Calculated properties

copper tantalum selenide (CuTa2Se6) (#12) | r²SCAN+rVV10 | mean atoms-in-molecules (AIM) basin volume for Cu 13.9 Å^3 | mean atoms-in-molecules (AIM) basin volume for Ta 13.2 Å^3 | mean atoms-in-molecules (AIM) basin volume for Se 26.6 Å^3
intermetallic Sr2AuZn2 (#12) | r2SCAN meta-GGA | Bader partial charge averaged over Sr sites 1.33 e | Bader partial charge averaged over Au sites -1.38 e | Bader partial charge averaged over Zn sites -0.64 e
C4H20MnN4Te2 (#15) | r²SCAN+rVV10 | K/G 2.63 | longitudinal wave velocity 2.95 km s⁻¹ | speed of sound (transverse waves) 1.48 km s⁻¹ | average sound speed v_avg 1.66 km s⁻¹ | Debye temperature 231 K | theoretical minimum κL 0.72 W/(m K)
BaSbO2I (#63) | r²SCAN+rVV10 | electron effective mass for density of states calculations 1.1 m0 | effective density of states in the conduction band at 300 K 2.8e+19 cm^-3 | spacing of the two lowest CBs 0.54 eV | hole effective mass mp* 2.6 m0 | m*_DOS,h 4.4 m0 | effective density of states in the valence band at 300 K 2.3e+20 cm^-3
MnPdPtCu (F-43m) | r2SCAN meta-GGA | formation energy -0.41 eV atom⁻¹
intermetallic CaLa2Au2 (#127) | r2SCAN meta-GGA (remark: elastically unstable) | density ρ 8.16 g cm⁻³
Ba3Si2As4 (#15) | r²SCAN+rVV10 shifted to the HSE06 gap | index of refraction at 589 nm approximately perpendicular to the bc-plane 3.53 | refractive index for 589 nm light polarised parallel to the b-axis 3.78 | principal index of refraction at λ = 589 nm with vibration direction 3° from c 4.34
nickel gallium germanide (Ni7Ga2Ge2) (#187) | r2SCAN meta-GGA | formation energy -0.26 eV atom⁻¹